antipolar orthorhombic (Pbca) ZrO2 with Gd on 6.25% of the cation sites and compensating vacancies on 1.56% of the O sites, clamped to the polar phase's (001) plane at +3% biaxial strain, in its own lowest orientation, one quasi-random Zr30Gd2O63 cell by DFT (LDA) (remark: not checked against measurements) => smallest pseudocubic lattice constant 4.881 Å, intermediate pseudocubic lattice parameter 5.194 Å, largest pseudocubic lattice parameter 5.372 Å
aluminum (111) surface, bare before adsorption, with 1.2 × 10¹⁴ Cl atoms/cm² adsorbed, 0.83 nm² supercell by rev-vdW-DF2//r2SCAN+rVV10 (remark: r2SCAN+rVV10 missed its lab check on level shifts) => E_vac − EF 4.87 eV, change in work function from the unmodified surface 0.62 eV
LaAg3Al2 (space group P6/mmm), r2SCAN structure by HSE06 + Boltzmann transport with a constant mean free path (remark: not checked against measurements) => transverse orbital magnetoresistance Δρ/ρ at Bλ = 100 T nm (averaged over three axes) 2.0 %, transverse orbital magnetoresistance Δρ/ρ at Bλ = 1000 T nm (averaged over three axes) 50 %, three-axis-averaged longitudinal orbital magnetoresistance at Bλ = 100 T·nm 0.93 %, three-axis-averaged longitudinal orbital magnetoresistance at Bλ = 1000 T·nm 18 %
bare monoclinic HfO2(-111), C atom (bonded to O and Mo; one of 5 alike) of intact adsorbed Mo(CO)6, coverage 0.76 per nm² by PBEsol ΔSCF on r2SCAN+rVV10 geometries (remark: not checked against measurements) => core-level C 1s binding-energy shift (relative to C bonded to O and Mo in gaseous hexacarbonylmolybdenum) -1.51 eV
iridium tetrafluoride (space group Fdd2) by rev-vdW-DF2 (remark: not checked against measurements; open d shells are described poorly without a U) => harmonic formation free energy at 200 °C relative to solid Ir and gaseous F₂ at 1 bar -1.103 eV atom⁻¹, harmonic formation free energy at 300 °C relative to solid Ir and gaseous F₂ at 1 bar -1.039 eV atom⁻¹, harmonic formation free energy at 400 °C relative to solid Ir and gaseous F₂ at 1 bar -0.976 eV atom⁻¹
C2H4 adsorbed on β-Si3N4(0001) with 6.0 F and 6.0 NH per nm², coverage 0.67 per nm², intact by r2SCAN+rVV10 => net charge of the adsorbed species by Bader partitioning 0.03 e, vacuum level shift ΔE_vac due to adsorption -0.05 eV
the aqueous cleavage of the Si-O bond of SiF2-O in the ring SiF2O(SiH2O)3 (a cluster model of SiO2) by HF with H3O⁺, 3 further explicit waters, etchant at 1 mol/L, its parts already together, associative path by PBE0-D3(BJ)/SMD//B3LYP-D4 (remark: this method missed its lab check; in ωB97M-V/SMD it lies below a neighboring minimum, so is no barrier from that side) => relative free energy of the second transition structure (H transfer) at 25 °C, with the sum of the isolated reactants set to zero 50.1 kJ mol⁻¹, Gibbs free energy of TS3 (Si-O bond cleavage) relative to the separated reactants at 25 °C 52.7 kJ mol⁻¹
gaseous Hf(NH2)2(NMe2)2, name: diamidobis(dimethylamido)hafnium by r2SCAN-D4//ωB97X-D3(BJ) (remark: not checked against measurements) => vertical ionisation energy (VIE) 7.19 eV, adiabatic ionization potential 6.72 eV
IGZO (space group P2/m), Co_Ga, Ga and Zn ordered in rows, charge 0, spin 2, about Cs symmetry, nucleus: Co with 5 O at 1.87 to 2.16 Å, part of the defect and with the most spin by DD-PBE0 on HSE06 geometries (remark: transition-metal guests' couplings missed their lab check; the orbital term is left out, and may be large) => ⁵⁹Co isotropic hyperfine parameter a -159 MHz, ⁵⁹Co dipolar hyperfine term A_dip (A∥ = A_iso + 2A_dip) 43.9 MHz
Al3Sc (space group Pm-3m), free-standing 0.61 nm thick (100) film, 3 atomic layers, both faces Al-terminated, with 6 H atoms/nm² adsorbed in an ordered layer on the top face, 300 K, current along [010] by PBEsol on rescaled r2SCAN geometries (remark: not checked against measurements) => ballistic electrical conductance per unit transverse length 5.25 G₀/nm, ballistic Landauer conductance per cross-sectional area G/A 0.666 ×10¹⁵ S/m², specific ballistic conductance (G/A) divided by its bulk value 1.14, σ/σ_bulk in the constant relaxation time approximation with τ = τ_bulk 0.808, ballistic conductance relative to the clean film along the same crystal direction 0.926
bilayer α-In₂Se₃ with AbBcA BaCcB stacking (tetrahedral sides facing away from each other), biaxial strain of -4%, stacking sequence read from the bottom up, capital letters denote anions by optB86b-vdW (remark: not checked against measurements; a layer's own planes slip at some shifts, so it may keep its form only by symmetry) => potential step (top vacuum minus bottom vacuum) 20.6 mV, rigid-layer shear mode frequency 11.5 cm⁻¹, rigid-layer compressional mode frequency 21.0 cm⁻¹, difference in mean electrostatic potential at the atomic sites (upper layer minus lower) 21.5 mV
GaMe3 adsorbed on bare Si(100), with buckled dimers (p(2×2)), not dissociated, surface concentration 0.85E14 cm-2 by RPA+rSE@PBEsol//r2SCAN+rVV10 (remark: not checked against measurements; at best metastable, as a reacted form is lower in r2SCAN+rVV10) => E_ads (negative for stable adsorption) -0.55 eV
second transition state of water attack on the GaP model cluster Ga(OH)₂(H₂O)-PH₂ in aqueous solution (Ga–P cleavage pathway), 2 further explicit waters, in pure water, hydrolysis; at this point: Ga-P breaks by ωB97M-V/SMD//B3LYP-D4 => Wiberg bond index (WBI) for the Ga-P bond to the departing group 0.26, IAO charge on the central Ga atom 1.28 e, intrinsic atomic orbital (IAO) charge of the departing phosphorus 0.15 e
TiO₂:Sc,F (rutile, 2 Sc_Ti + 2 F_O in 8 f.u.), lowest-energy configuration found, relaxed to zero stress, space group P1, parent rutile axes with a ≤ b by DFT-PBEsol (remark: not checked against measurements; undoped rutile TiO2 comes out much too soft; includes local shifts around the defects) => mean polar displacement Δ_Ti along a 0.026 Å, average polar displacement of Ti along b 0.022 Å, average polar displacement of Ti along c 0.112 Å
amorphous In-Ga-Zn oxide (In:Ga:Zn = 10:1:1), In atom (bonded to 6 O at 2.12 to 2.26 Å), defect-free, quenched sample 4 by LAK on r2SCAN geometries (remark: such values missed their lab check, which had only other elements; a learned potential made the glass) => indium-115 quadrupolar coupling C_Q -113 MHz
bare CoSi2(111), ending in a Si-Co-Si trilayer, O atom (bonded to C, and to Si of the surface; O-C 1.28 Å, O-surface Si 1.82 Å) of intact adsorbed W(CO)6, coverage 0.91 per nm² by r2SCAN ΔSCF on r2SCAN+rVV10 geometries (remark: its lab check passed, but had no case like this; partly dissociated, with a bond stretched by over 18%; at best metastable, as a reacted form is lower) => O 1s binding energy (referenced to the Fermi level, calibrated to one measured line) 532.11 eV
bare Cu(111), reaction Ru(EtCp)2 → C14H17Ru* + H* (by C-H scission; Ru(EtCp)2 = bis(ethylcyclopentadienyl)ruthenium) at a full inhibitor layer of iodoethane (bound by EtI → C2H5* + I*; 2.7 per nm²), less one molecule per cell,, 1.48 nm² cell, gas at 10 Pa by transition-state theory on r2SCAN+rVV10 (remark: not checked against measurements; an unconfirmed saddle; assumes that the H is carried off; with estimated vibrations) => log10 of the net rate per site in s⁻¹ at 150 °C, ignoring competing reactions 1.5, log10 of the net rate per site in s⁻¹ at 250 °C, ignoring competing reactions 1.1, log10 of the net rate per site in s⁻¹ at 350 °C, ignoring competing reactions 0.9
product complex of the gas-phase reaction MoO2Br2 + Si(OCH3)(OSiH3)3 → MoO2(OSi(OSiH3)3)Br + CH3Br, singlet; second reactant: a molecular model of a methoxy group; surface modeled: silica by ωB97M-V//ωB97X-D3(BJ) (remark: not checked against measurements) => ΔH_298 with respect to the isolated reactants -58.1 kJ mol⁻¹
gas-phase dissociative electron attachment e⁻ + Cu(acac)(SMe2) → Cu(SMe2) + acac⁻, acac: acetylacetonato by B2GP-PLYP-D3(BJ)//ωB97X-D3(BJ) (remark: not checked against measurements) => thermodynamic threshold (T = 0 K) 1.56 eV
a bilayer of WSSe (Se-W-S from the bottom) on MoSSe (S-Mo-Se from the bottom) midway between AbA BaB and AbA CbC stacking, sites lettered from the bottom, anions in capitals, strained to a common lattice by optB86b-vdW (remark: not checked against measurements) => potential step (top vacuum minus bottom vacuum) 53.1 mV
monoclinic (P21/c) ZrO2 with Ca on 3.12% of the cation sites and compensating vacancies on 1.56% of the O sites, stress-free, one quasi-random Zr31CaO63 cell by DFT-HSE06 (remark: not checked against measurements) => one third of the trace of the optical dielectric tensor 4.45
reaction Mo((CH3)3CNH)(NH)* → Mo((CH3)3CN)(NH)* + H* on Mo/N-terminated β-Mo2N(001) by harmonic transition-state theory on rev-vdW-DF2 (remark: this method missed its lab check on barriers; the barrier may be too low, as DFT didn't follow the whole path) => log10 of the forward rate constant in s⁻¹ at 200 °C 6.6, log10 of the forward rate constant in s⁻¹ at 300 °C 7.8, log10 of the forward rate constant in s⁻¹ at 400 °C 8.6
amorphous oxide with a metal composition of In:Ga:Zn = 1:1:2, In atom (neighbours O at 2.04, 2.06, 2.09, 2.21 and 2.42 Å; nearest metal Zn at 3.10 Å; 2.66 Å from the defect) at interstitial H (charge 0; as H on metal; nearest metals Zn at 1.7 Å, Zn at 2.3 Å, In at 2.7 Å, Ga at 2.7 Å and Zn at 3.0 Å) by HSE06 on r2SCAN geometries (remark: a learned potential made the glass; this method's Ga and In couplings were 30 to 70% too small in two measured radicals; the isotropic part lacks core polarization; this form is never the stable one in HSE06) => ¹¹⁵In hyperfine tensor average (Axx + Ayy + Azz)/3 -84.2 MHz, principal value of A(¹¹⁵In) with the smallest magnitude -82.4 MHz, intermediate-magnitude principal value of the ¹¹⁵In hyperfine tensor -84.5 MHz, ¹¹⁵In hyperfine interaction along the principal axis of strongest coupling -85.7 MHz
EI fragmentation of gaseous Co(C₂H₄) to Co⁺ (Co(C₂H₄) + e⁻ → Co⁺ + C₂H₄ + 2e⁻) by PBE0-D3(BJ)//ωB97X-D3(BJ) (remark: not checked against measurements; a ground state's spin is unsure) => thermodynamic threshold (T = 0 K) 8.40 eV
gaseous Zn(OtBu)2, name: bis(tert-butoxo)zinc by binary-encounter-Bethe (BEB) theory on Hartree-Fock orbitals with an ωB97M-V threshold (remark: not checked against measurements) => σ_ion (total, electron impact, 10 eV) 0.134 Å², σ_ion (total, electron impact, 12 eV) 0.644 Å², σ_ion (total, electron impact, 15 eV) 2.31 Å², σ_ion (total, electron impact, 20 eV) 7.62 Å², σ_ion (total, electron impact, 30 eV) 16.1 Å², σ_ion (total, electron impact, 50 eV) 23.8 Å²
titanium nitride (space group Fm-3m), unsupported (100) film with a thickness of 0.42 nm, made, 2-layer slab by RPBE on rescaled r2SCAN geometries (remark: this method missed its lab check on elements' work functions) => electron work function 2.46 eV
amorphous Na2Si2O5, reaction Si-O + H2O → Si-OH + H-O of one molecule with one Si-O bond, at one 1.57 Å bond picked for a low transition state, with the attacked Si bonded to 4 O, and the leaving O to 1 Si and 3 Na at angles of 119°, 119° and 120° to the bond by PBE0-D3(BJ) on r2SCAN+rVV10 geometries (remark: a learned potential made the glass; the attacked bond doesn't fully break) => theoretical Γ-point band gap of the cell at the transition state 5.93 eV, theoretical product-state energy gap of the cell at the Gamma point 6.03 eV
butanal adsorbed on α-cristobalite SiO2(101) with 2.4 OSiMe3 and 2.4 OH per nm², not dissociated, surface concentration 0.61E14 cm-2 by r2SCAN+rVV10 (remark: distant slab atoms move, so it may depend on the cell's size; one of several forms of this termination; at best metastable, as a reacted form is lower in r2SCAN+rVV10) => shortest hydrogen bond donated by surface O-H groups, H···O distance 1.69 Å, largest Δd(C-O) on adsorption 0.015 Å, largest Δd(C-C) on adsorption 0.013 Å, largest Δd(C-H) on adsorption -0.010 Å
Ga dangling bond back-bonded to three N atoms near the Al₂O₃/Al₀.₂₅Ga₀.₇₅N(0001) interface, 0.9 Å into the Al0.25Ga0.75N from interface 1, the Ga face, (0001), of Al0.25Ga0.75N against Al2O3, total charge 0, reaction: Ga• + HCl → Ga-Cl + H by HISS (remark: one path at one site in one model; not checked against measurements) => activation energy of the forward reaction 0.06 eV, reverse reaction barrier 0.62 eV, energy of the final state relative to the initial state -0.55 eV
gaseous SiCl3(NH2)⁺, doublet, cation of: aminotrichlorosilane by ωB97X-D3(BJ) => highest Hirshfeld-partitioned spin population at a single Cl center 0.10, Hirshfeld spin density on the amido ligand 0.86
Yb-doped antipolar orthorhombic Pbca Hf₀.₅Zr₀.₅O₂ with 18.8% Yb on the cation sites and 4.69% charge-compensating O vacancies on the O sites, unstressed, disorder represented by a single Hf₁₃Zr₁₃Yb₆O₆₁ quasirandom cell by HSE06 on r2SCAN+rVV10 geometries (remark: not checked against measurements; the polar phase is strongly distorted; a more distorted form of the stress-free antipolar phase is lower) => total energy difference with respect to the polar Pca2_1 polymorph -0.8 meV per formula unit
periodic (111) heterostructure of alternating SrTiO₃ and SrHfO₃ perovskite layers, Pc phase at zero stress, repeating sequence of 2 and 2 cation layers by r2SCAN+rVV10 (remark: not checked against measurements) => effective number of neighbours coordinating titanium 6, greatest distance of any Ti atom from its ideal site 0.03 Å, avg. bond distance for Hf 2.060 Å, minimum bond length around Hf 2.043 Å, effective number of neighbours coordinating hafnium 6, greatest distance of any Hf atom from its ideal site 0.03 Å